r²SCAN predicts that a random alloy of Nb3Sn0.5Rh0.5 in Pm-3n has an average Nb–Sn bond length of 2.95 Å and an average Nb–Rh bond length of 2.89 Å.
r2SCAN+rVV10 predicts that a chemically disordered alloy of Sr0.062Cd0.938S in P6_3mc, No. 186 has an average Cd–S bond length of 2.54 Å and an average Sr–S bond length of 2.84 Å.
r2SCAN+rVV10 predicts that a chemically disordered alloy of WO0.128S1.872 in R3m, No. 160 has an average W–S bond length of 2.41 Å and an average W–O bond length of 2.07 Å.
r²SCAN gives a chemically disordered alloy of Ag0.75Ni2.25Pt in Pm-3m, No. 221 a mean nearest-neighbour Ni–Ni distance of 2.62 Å, an average Ni–Ag bond length of 2.69 Å, an average Ni–Pt bond length of 2.63 Å, a mean nearest-neighbour Ag–Ag distance of 2.74 Å and an average Ag–Pt bond length of 2.72 Å.
r2SCAN+U gives a random alloy of ZnV1.75Al0.25O4 in I41/a an average V–O bond length of 2.02 Å and an average Al–O bond length of 1.92 Å.
r2SCAN+rVV10 predicts that a random alloy of La0.25Y0.75AgSb2 in P4/nmm has an average La–Ag bond length of 3.56 Å, an average La–Sb bond length of 3.29 Å, an average Y–Ag bond length of 3.56 Å and an average Y–Sb bond length of 3.23 Å.
r2SCAN+U gives a chemically disordered alloy of GdFe0.5Ni0.5O3 in Pnma, No. 62 an average Ni–O bond length of 2.00 Å and an average Fe–O bond length of 1.99 Å.
r²SCAN gives a chemically disordered alloy of AgAlSSe in I-42d, No. 122 an average Ag–S bond length of 2.57 Å, an average Ag–Se bond length of 2.67 Å, an average Al–S bond length of 2.27 Å and an average Al–Se bond length of 2.39 Å.